First-principles data

hydroxylated monoclinic HfO2(-111), with 2.3 terminal OH and 2.3 bridging OH per nm², Br atom (bonded to Hf of the surface; accepting 2 H bonds from O) of reacted HBr (split into Br (on Hf) and H (on O)), coverage 0.76 per nm² / r²SCAN on r²SCAN+rVV10 geometries (remark: other products may be lower) / initial-state Bader charge of Br (no core hole): -0.69 e / Br Bader charge (core-hole state, incl. hole charge): 0.06 e / increase in the adsorbate's Bader electron population with the core hole (an overestimate of the charge transfer): 0.25
low-density a-InGaZnO₄ (ρ = 5.53 g/cm³), In atom (neighbours O at 2.14, 2.14, 2.17, 2.25, 2.28 and 2.47 Å; nearest metal Zn at 3.02 Å; 5.07 Å from the defect) at an O vacancy (charge +1; the missing O was bonded to 1 In and 2 Ga; nearest metals Ga at 1.7 Å, In at 2.2 Å, Ga at 2.5 Å, Zn at 3.0 Å and Ga at 3.5 Å) / LAK on r²SCAN geometries (remark: a learned potential made the glass; it may ionize in a larger cell; this form is never the stable one in HSE06) / s-orbital spin population in the atom's PAW sphere: 0.002 electrons / p-orbital spin population in the atom's PAW sphere: 0.001 electrons / d-orbital spin population in the atom's PAW sphere: 0.000 electrons
polar orthorhombic (Pca21) Hf0.5Zr0.5O2 with Pb on 3.12% of the cation sites and compensating vacancies on 1.56% of the O sites, stress-free, one quasi-random Zr16Hf15PbO63 cell / HSE06 hybrid DFT (remark: not checked against measurements) / a lattice parameter: 5.273 Å / b lattice parameter: 5.045 Å / lattice parameter c: 5.091 Å
clean W(110), inhibitor layer of benzotriazole (bound by benzotriazole → C6H5N3*), 1.48 nm² surface unit cell / RPBE//r²SCAN+rVV10 (remark: r2SCAN+rVV10 missed its lab check on layers' densities and losses; sensitive to the site) / differential reaction energy per molecule between coverages of 0 and 0.7 nm⁻²: -3.11 eV / differential reaction energy per molecule between coverages of 0.7 and 1.3 nm⁻²: -3.16 eV / differential reaction energy per molecule between coverages of 1.3 and 2 nm⁻²: -2.02 eV / differential reaction energy per molecule between coverages of 2 and 2.7 nm⁻²: -1.05 eV
NiAl (Pm-3m), free-standing 3.04 nm thick (110) film, 15 atomic layers, with 8.6 O atoms/nm² adsorbed in an ordered layer on the top face / r2SCAN meta-GGA / relaxed d_1,2 (top layer = 1): 2.084 Å / relaxed d_2,3 (top layer = 1): 2.015 Å / relaxed d_3,4 (top layer = 1): 2.032 Å
SiH₂Cl₂ adsorbed on fluorinated rutile SnO₂(110) with 4.7 terminal and 4.7 bridging F per nm², molecularly adsorbed at 0.78 per nm² / r²SCAN+rVV10 (remark: at best metastable, as a reacted form is lower in r2SCAN+rVV10) / E_def(surface): 0.01 eV / adsorbate deformation energy: 0.01 eV / interaction energy between the deformed adsorbate and the deformed surface: -0.39 eV / change in nonlocal dispersion energy on adsorption: -0.22 eV / adsorption-induced change in zero-point energy: 0.02 eV / largest harmonic wavenumber of the adsorbed species: 2299 cm-1
clean Cu(111), reaction Ru(tmm)(CO)3 → Ru(tmm)(CO)2* + CO* (Ru(tmm)(CO)3 = tricarbonyl(trimethylenemethane)ruthenium) at a full inhibitor layer of acetylacetone (enol) (bound by Hacac → C5H7O2* + ½ H2; 2.7 per nm²), 1.48 nm² surface unit cell / optB88-vdW//r²SCAN+rVV10 (remark: not checked against measurements; the inhibitors move aside, over an unknown barrier; the top may be a constrained point on the way into the layer) / transition-state energy relative to the separated reactants: 0.39 eV / ΔE‡ shift of the TS level by the inhibitor (inhibited − uninhibited, best site on each): 0.43 eV
adjacent V_Mo + H_ads pair (substitutional vanadium plus adatom) in freestanding 1L-MoTe₂ (2H) / HSE06 hybrid DFT (remark: the same atoms are lower as another defect; such sites, shapes and spins missed their lab check) / total magnetic moment (spin only) in charge state +1: 1 μB / nearest-neighbour V–Te distance in charge state +1: 2.64 Å / net atomic charge of V from Bader analysis, charge state +1: 1.07 e / nearest-neighbour H–Mo distance in charge state +1: 1.73 Å / z(H) − z(outer atomic plane), charge state q = +1: 0.03 Å / net atomic charge of H from Bader analysis, charge state +1: -0.21 e
ordered Hf₀.₅Zr₀.₅O₂ (No. 65), Br dopant on an O site (Br_O), site 4g, first coordination shell of 1 Hf and 2 Zr, d_avg = 2.10 Å / r2SCAN meta-GGA / Bader charge on Br for defect charge state q = +1: -0.61 e
single Ni atom on suspended single-layer 1H-WSe₂ with one V_Se in the top face / rev-vdW-DF2 on r²SCAN+rVV10 geometries (remark: the same calculation in r2SCAN+rVV10 missed its lab check; the path crosses beside the opening) / energy at the penetration transition state, referenced to the free atom: -1.59 eV / transition-state energy for passing through the sheet, relative to an adatom on the pristine sheet: 1.19 eV
Cu-Al compound Cu₂Al₃ (No. 164), vacancy on the Al sublattice (V_Al), 1a sublattice of Al / r2SCAN meta-GGA / Ω_rel (supercell size: 180 sites): -6.8 Å3 / d_min(vacancy–Cu): 2.44 Å
hydroxylated monoclinic ZrO2(-111), with 4.5 bridging OH per nm², H2O adsorbed on a full inhibitor layer of acetic acid (bound by AcOH + OH* → C2H3O2* + H2O; 4.5 per nm²), 1.33 nm² cell / r²SCAN+rVV10 / difference in cell dipole moment, after minus before adsorption (positive if its positive end points outward): 0.06 e Å / vibrational zero-point term in the adsorption energy: 0.12 eV / ΔS_ads^harm at 250 °C, 1 bar: -151 J/(mol K)
gaseous CoH(PF3)4, 10 Pa partial pressure, N₂ buffer gas at 100 Pa / unimolecular rate theory on PBE0-D3(BJ) (remark: the same calculation in ωB97M-V missed its lab check on main-group rates) / log₁₀ k_uni,tot (s⁻¹), upper bound for one-step decomposition at T = 100 °C: -7.1 / log₁₀ k_uni,tot (s⁻¹), upper bound for one-step decomposition at T = 200 °C: -1.2 / log₁₀ k_uni,tot (s⁻¹), upper bound for one-step decomposition at T = 300 °C: 2.6 / log₁₀ k_uni,tot (s⁻¹), upper bound for one-step decomposition at T = 400 °C: 5.2 / temperature where the upper bound to the summed rate of one-step unimolecular decomposition pathways equals 0.01 s⁻¹: 185 °C
α-quartz SiO2(0001) with 9.7 geminal silanols per nm², recoil ejection of O from the surface, kick along the outward normal to the O atom, which has 2 O-Si bonds to the surface and lies 1.51 Å below the highest atom, 1.44 nm² cell at 0 K / r2SCAN meta-GGA (remark: on a coarse k-mesh that may miss the band edges) / theoretical energy gap of the slab prior to the recoil event: 6.52 eV
single gas-phase pair of neutral Be and Mo atoms, lowest-energy electronic state found / scalar-relativistic r²SCAN / energy of the HOMO with the atoms 0.8 Å apart: -4.16 eV / energy of the HOMO with the atoms 0.9 Å apart: -4.19 eV / energy of the HOMO with the atoms 1 Å apart: -4.25 eV / energy of the HOMO with the atoms 1.1 Å apart: -4.33 eV / energy of the HOMO with the atoms 1.2 Å apart: -4.38 eV / energy of the HOMO with the atoms 1.3 Å apart: -5.04 eV
adsorbed SiH₂Cl₂ on Rh(211) / optB88-vdW//rev-vdW-DF2 (remark: the same calculation in rev-vdW-DF2 missed its lab check) / E_ads (negative if bound): -0.92 eV / formation energy relative to HCl(g), SiH₄(g) and H₂(g): -2.57 eV
a-InZnO (In:Zn = 1:5), Zn atom (bonded to 4 O; 2.66 Å from the defect) at interstitial H (charge +1; as a hydroxyl; nearest metals Zn at 2.4 Å, Zn at 2.5 Å, Zn at 2.5 Å, Zn at 2.6 Å and Zn at 2.7 Å) / HSE06 on r²SCAN geometries (remark: such values missed their lab check; a learned potential made the glass; includes a lasting rearrangement of the glass) / ⁶⁷Zn quadrupole coupling constant (C_Q): 28.5 MHz
zinc(II) oxide (No. 186), γ-line for a rigid shift of 1/3[1̄21̄0] on the (101̄0) plane, glide-plane interlayer distance 1.85 Å, biaxially stretched by 2% parallel to the slip plane / HSE06 on r²SCAN geometries (remark: not checked against measurements) / γ_usf with in-plane atomic positions held fixed and relaxation along the plane normal: 1341 mJ/m²
polar orthorhombic (Pca21) Hf0.5Zr0.5O2 with Ga on 6.25% of the cation sites and compensating vacancies on 1.56% of the O sites, clamped to the polar phase's (111) plane at 0% biaxial strain, in its own lowest orientation, one quasi-random Hf15Zr15Ga2O63 cell / DFT-LDA (remark: not checked against measurements) / min(a_pc, b_pc, c_pc): 4.987 Å / middle pseudocubic lattice parameter: 5.006 Å / longest pseudocubic lattice parameter: 5.185 Å
clean Pd(111), etch step SF6(g) → F (on 1 Pd) + F (on 3 Pd) + SF4 (on 1 Pd), where the SF4 is held only through its F, with no bond from its S to the surface (SF6 breaking its S-F bond), surface unit cell of 1.05 nm² / r²SCAN+rVV10 (remark: r2SCAN+rVV10's magnetism here may be an artefact) / ΔZPE of activation from the adsorbed state: -0.16 eV / ZPE correction to the transition-state energy (vs. separated reactants): -0.16 eV / zero-point correction to the adsorption energy before reaction: 0 eV / zero-point vibrational energy correction to the reaction energy, separated reactants to product: -0.17 eV
β-ZrF4(100), reaction Zr(C2H5)* + 3 F* → Zr vacancy + ZrF3(C2H5)(g) at a top Zr atom (originally bonded to 6 F), 1.54 nm² cell / ωB97M-V//r²SCAN+rVV10 (remark: not checked against measurements) / E_des of the etch product: 3.80 eV
cubic indium sesquioxide, Co diffusing interstitially, path: the lowest for long-range travel, charge +2 / HSE06 hybrid DFT (remark: not checked against measurements) / migration energy barrier: 0.83 eV
β-trisilicon tetranitride (No. 176), Al dopant on a Si site complexed with the H interstitial (Al_Si–Hᵢ), in the q = 0 charge state / r2SCAN meta-GGA (remark: such values missed their lab check) / initial-state Si 2p core-level binding energy shift relative to the pristine crystal for an atom 3.9 Å from the defect center: -0.28 eV
OH⁻ attack in aqueous solution that breaks the Si–Si bond of SiF-Si at a (111)-type corner of a ten-atom silicon cage passivated with hydrogen, explicit solvation by 3 further H2O, 1 mol dm⁻³ etchant, by an associative mechanism / ωB97M-V/C-PCM//B3LYP-D4 (remark: this method missed its lab check) / Gibbs energy of activation at 25 °C taken as the largest increase from the reactants or any preceding minimum: 50.6 kJ mol⁻¹ / log10 of the pseudo-first-order Eyring rate constant per bond in s⁻¹ at 25 °C and 1 mol/L etchant: 3.9